DFT results

Within r2SCAN, the sodium gallium sulfide Na$_3$GaS$_3$ (P2$_1$/c) is found to have an average QTAIM atomic volume of Na of 10.0 Å³, an average QTAIM atomic volume of Ga of 12.5 Å³ and an average QTAIM atomic volume of S of 37.6 Å³.
the thallium holmium scandium telluride Tl$_3$HoSc$_2$Te$_6$ (C2/m) was studied in r²SCAN+rVV10, where its valence-band hole effective mass at an angle of 2° to the reciprocal axis c* equals 0.13 m₀ and its m$_h$* perpendicular to that direction equals 0.28 m₀.
Within r²SCAN shifted to the HSE06 gap, the potassium calcium fluoride K$_2$Ca$_3$F$_8$ (C2/m) is found to have a direct absorption edge (α = 1 μm⁻¹) of 8.66 eV, a calculated absorption onset relative to the band gap of 0.13 eV, a direct absorption edge (α = 10 μm⁻¹) of 9.39 eV, a 589 nm absorption coefficient due to k-conserving transitions of 0.00 per μm and an ideal solar cell efficiency for a 0.5 μm thick absorber with direct absorption only of 0.0 %.
intermetallic SrMg$_2$Zn$_2$Ga$_2$ (R$\bar{3}$m) was studied in r2SCAN, where its orbital-resolved DOS at E$_F$ for Sr 4d (eV⁻¹ per Sr atom) equals 0.53, its orbital-resolved DOS at E$_F$ for Zn 3d (eV⁻¹ per Zn atom) equals 0.008, its orbital-resolved DOS at E$_F$ for Ga 4s (eV⁻¹ per Ga atom) equals 0.011 and its orbital-resolved DOS at E$_F$ for Ga 4p (eV⁻¹ per Ga atom) equals 0.31.